- Ti-Rh-Cu compound TiRhCu (Pnma): r2SCAN EFG tensor eigenvalue V<sub>zz</sub> for Cu 1.72 ×10²¹ V/m², copper electric field gradient (EFG) asymmetry parameter 0.52, absolute value of eQV_zz/h at the copper nucleus 9.15 MHz, max. NQR freq. (Cu) 4.78 MHz
- rubidium lanthanum niobium oxide (RbLaNb<sub>2</sub>O<sub>7</sub>) (Imma): r2SCAN Rb 4p orbital occupancy per atom 6.0, mean energy of the filled rubidium 4p states measured from the valence band edge -8.92 eV, La 5d orbital occupancy per atom 1.1, mean energy of the filled lanthanum 5d states measured from the valence band edge -2.47 eV, La 4f orbital occupancy per atom 0.2, mean energy of the filled lanthanum 4f states measured from the valence band edge -1.42 eV
- Ba-Ag-Zn-Sn compound Ba<sub>2</sub>AgZn<sub>3</sub>Sn<sub>4</sub> (P-4m2): r2SCAN average interband ε₂ between 800 and 2500 nm 24
- In-Ga-Sn compound In<sub>9</sub>Ga<sub>2</sub>Sn (P4/mmm): r2SCAN unscreened Drude plasma frequency ħω_p 9.02 eV, smallest eigenvalue of the unscreened plasma frequency tensor 8.71 eV, lowest-energy plasmon 11.56 eV, −Re(ε)/Im(ε) at a wavelength of 633 nm 2.3, solar absorptance of an opaque sample 10 %, VLT (10 nm film) 13 %
- rubidium germanium iodide (Pnma): r2SCAN+rVV10 mean atoms-in-molecules (AIM) charge on Rb 0.83 e, mean atoms-in-molecules (AIM) charge on Ge 0.77 e, mean atoms-in-molecules (AIM) charge on I -0.53 e
- La-Ir-Pt compound La<sub>6</sub>IrPt<sub>5</sub> (C2/m): r2SCAN formation enthalpy -1.2 eV atom⁻¹
- Ba-Mg-In-Ga compound BaMgIn<sub>2</sub>Ga<sub>2</sub> (P-3m1): r2SCAN volume-normalised absorption cross-section of a small spherical particle in water over 400–700 nm 13 μm²/μm³, volume-normalised absorption cross-section of a small spherical particle in water over 700–1350 nm 4.3 μm²/μm³
- strontium magnesium platinum germanide (SrMg<sub>2</sub>Pt<sub>4</sub>Ge<sub>4</sub>) (I-42m): r2SCAN mean atoms-in-molecules (AIM) charge on Sr 1.41 e, mean atoms-in-molecules (AIM) charge on Mg 1.58 e, mean atoms-in-molecules (AIM) charge on Pt -1.39 e, mean atoms-in-molecules (AIM) charge on Ge 0.25 e